First-principles data

Calculations on substitutional gold on the hafnium site (15-fold site) in Hf$_{5}$Ge$_{3}$ [P6$_{3}$/mcm] (substituted fraction x = 1/20) with optB88-vdW (remark: doubtful: it includes the strain energy of another functional's geometry) yield a substitution energy E$_{sub}$ of 1.15 eV.
With PET-OMat-S (machine-learned potential), we obtain for substitutional ruthenium on the platinum site (site 2 of 4) in TiPt$_{4}$Ni$_{3}$Si$_{8}$ [Pm] (substituted fraction x = 1/8) a substitution energy E$_{sub}$ of 0.20 eV.
With hybrid DFT (HSE06), we obtain for substitutional platinum on the copper site in stannite-type Cu$_{2}$HgGeS$_{4}$ (substituted fraction x = 1/8) (remark: doubtful: it includes the strain energy of another functional's geometry) a substitution energy E$_{sub}$ of 2.08 eV.
With DFT (r2SCAN), we obtain for substitutional tellurium on the sulfur site (next to 1 Sb) in a sheet of SbS$_{2}$ (substituted fraction x = 1/20) a substitution energy E$_{sub}$ of 0.56 eV.
Calculations on substitutional silicon on the zinc site (6-fold site) in zinc orthotitanate (Zn$_{2}$TiO$_{4}$) [P4$_{3}$22] (substituted fraction x = 1/8) with DFT (r2SCAN) yield a substitution energy E$_{sub}$ of -0.92 eV.
With hybrid DFT (HSE06), we obtain for substitutional antimony on the aluminum site in silver aluminum sulfide (AgAlS$_{2}$) [P3m1] (substituted fraction x = 1/9) (remark: doubtful: it includes the strain energy of another functional's geometry) a substitution energy E$_{sub}$ of 3.10 eV.
Calculations on substitutional tungsten on the iridium site in A15 Nb$_{3}$Ir (substituted fraction x = 1/8) with MACE-MPA-0 (machine-learned potential) yield a substitution energy E$_{sub}$ of 1.76 eV.
With optB88-vdW, we obtain for Br substituting for I (site 1 of 2) in Y7RuI12 [R-3] (1 in 24) (remark: doubtful: it includes the strain energy of another functional's geometry) a substitution energy E$_{sub}$ of -0.44 eV.
With hybrid DFT (HSE06), we obtain for substitutional sulfur on the oxygen site (site 4 of 6) in P$_{2}$WO$_{8}$ [P-1] (substituted fraction x = 1/32) (remark: doubtful: it includes the strain energy of another functional's geometry) a substitution energy E$_{sub}$ of 3.75 eV.
Calculations on substitutional titanium on the niobium site in 1T-niobium ditelluride [P-3m1] (substituted fraction x = 1/9) with r²SCAN+SOC (remark: doubtful: it includes the strain energy of another functional's geometry) yield a substitution energy E$_{sub}$ of -0.94 eV.
Calculations on substitutional gold on the palladium site (4-fold site) in Y$_{2}$Pd$_{3}$AgAl$_{4}$ [C222] (substituted fraction x = 1/9) with r²SCAN+SOC (remark: doubtful: it includes the strain energy of another functional's geometry) yield a substitution energy E$_{sub}$ of 0.19 eV.
With r²SCAN+rVV10+SOC, we obtain for substitutional magnesium on the indium site (site 1 of 2) in In$_{3}$AlAs$_{4}$ [Amm2] (substituted fraction x = 1/12) (remark: doubtful: it includes the strain energy of another functional's geometry) a substitution energy E$_{sub}$ of 0.12 eV.
With SevenNet-0 (machine-learned potential), we obtain for substitutional gold on the silicon site in Co$_{2}$HfSi$_{2}$ [I4/mmm] (substituted fraction x = 1/10) a substitution energy E$_{sub}$ of 2.22 eV.
With DFT (LDA), we obtain for substitutional lead on the indium site in Mg$_{6}$InSn [P4/mmm] (substituted fraction x = 1/8) (remark: doubtful: it includes the strain energy of another functional's geometry) a substitution energy E$_{sub}$ of 0.20 eV.
With hybrid DFT (HSE06), we obtain for N substituting for O in LaSnO [P4/nmm] (1 in 8) a substitution energy E$_{sub}$ of 4.22 eV.
Calculations on substitutional yttrium on the hafnium site in half-Heusler HfIrSb (substituted fraction x = 1/16) with DFT (r2SCAN) yield a substitution energy E$_{sub}$ of 0.26 eV.